{"compound": "Cu₄SiP₈", "space_group": "#88", "method": "DFT-r2SCAN", "crystallographic density Dx [g/cm3]": 4.16, "energy relative to the most stable decomposition products [meV atom⁻¹]": 8, "E_coh per atom [eV atom⁻¹]": 3.82}
{"compound": "PtAl₁₆Ti₇O₄₀", "space_group": "#42", "method": "DFT-r2SCAN", "crystallographic density Dx [g/cm3]": 4.07, "energy relative to the most stable decomposition products [meV atom⁻¹]": 43, "E_coh per atom [eV atom⁻¹]": 6.42}
{"compound": "CoNi₃Si₄", "space_group": "#6", "method": "DFT-r2SCAN", "crystallographic density Dx [g/cm3]": 6.11, "energy relative to the most stable decomposition products [meV atom⁻¹]": 8, "E_coh per atom [eV atom⁻¹]": 5.14, "density of states at the Fermi level [per eV per atom]": 0.25}
{"compound": "monoclinic magnesium tungstate", "method": "r²SCAN+rVV10", "crystallographic density Dx [g/cm3]": 6.98, "energy relative to the most stable decomposition products [meV atom⁻¹]": -110, "E_coh per atom [eV atom⁻¹]": 6.28, "experiment": "density = 6.89 g/cm³"}
{"compound": "BaThV2O8", "space_group": "I-4m2", "method": "DFT-r2SCAN", "crystallographic density Dx [g/cm3]": 5.28, "energy relative to the most stable decomposition products [meV atom⁻¹]": 39, "E_coh per atom [eV atom⁻¹]": 6.49}
{"compound": "Ni₅GeSi", "space_group": "#123", "method": "DFT-r2SCAN", "crystallographic density Dx [g/cm3]": 8.15, "energy relative to the most stable decomposition products [meV atom⁻¹]": 45, "E_coh per atom [eV atom⁻¹]": 4.85, "density of states at the Fermi level [per eV per atom]": 0.19}
{"compound": "Fe₅(PO₄)₄", "space_group": "#2", "method": "DFT-r2SCAN", "crystallographic density Dx [g/cm3]": 3.62, "energy relative to the most stable decomposition products [meV atom⁻¹]": 1, "E_coh per atom [eV atom⁻¹]": 5.36}
{"compound": "InAsTe₃", "space_group": "#12", "method": "DFT-r2SCAN", "crystallographic density Dx [g/cm3]": 5.65, "energy relative to the most stable decomposition products [meV atom⁻¹]": 36, "E_coh per atom [eV atom⁻¹]": 2.60}
{"compound": "rhombohedral perovskite lanthanum gallate", "method": "DFT-r2SCAN", "crystallographic density Dx [g/cm3]": 7.23, "energy relative to the most stable decomposition products [meV atom⁻¹]": -15, "E_coh per atom [eV atom⁻¹]": 6.02, "experiment": "LaGaO3 (perovskite, Pnma): density = 7.208 g/cm³ (from unit-cell volume)"}
{"compound": "Co₂AsTe₂", "space_group": "#194", "method": "DFT-PBEsol", "crystallographic density Dx [g/cm3]": 8.15, "energy relative to the most stable decomposition products [meV atom⁻¹]": 29, "density of states at the Fermi level [per eV per atom]": 0.48}
{"compound": "freieslebenite (AgPbSbS₃)", "method": "DFT-r2SCAN", "crystallographic density Dx [g/cm3]": 5.96, "energy relative to the most stable decomposition products [meV atom⁻¹]": 6, "E_coh per atom [eV atom⁻¹]": 3.24, "experiment": "density = 6.27 g/cm³ (freieslebenite, monoclinic, calculated from X-ray cell)"}
{"compound": "Bi4As2S3", "space_group": "P-3m1", "method": "vdW-DF3-opt2", "crystallographic density Dx [g/cm3]": 7.56, "energy relative to the most stable decomposition products [meV atom⁻¹]": 50}
{"compound": "MgZr₂", "space_group": "#166", "method": "DFT-r2SCAN", "crystallographic density Dx [g/cm3]": 4.87, "energy relative to the most stable decomposition products [meV atom⁻¹]": 57, "E_coh per atom [eV atom⁻¹]": 4.32, "density of states at the Fermi level [per eV per atom]": 0.45}
{"compound": "CePdGa₆", "space_group": "#123", "method": "DFT-r2SCAN", "crystallographic density Dx [g/cm3]": 7.37, "energy relative to the most stable decomposition products [meV atom⁻¹]": -19, "E_coh per atom [eV atom⁻¹]": 3.69, "density of states at the Fermi level [per eV per atom]": 0.33}
{"compound": "LaZn₃Ge", "space_group": "#63", "method": "DFT-r2SCAN", "crystallographic density Dx [g/cm3]": 7.05, "energy relative to the most stable decomposition products [meV atom⁻¹]": -4, "E_coh per atom [eV atom⁻¹]": 2.98, "density of states at the Fermi level [per eV per atom]": 0.30}
{"compound": "Ag₂CdSiSe₄", "space_group": "#121", "method": "r²SCAN+rVV10", "crystallographic density Dx [g/cm3]": 5.52, "energy relative to the most stable decomposition products [meV atom⁻¹]": 30, "E_coh per atom [eV atom⁻¹]": 3.32}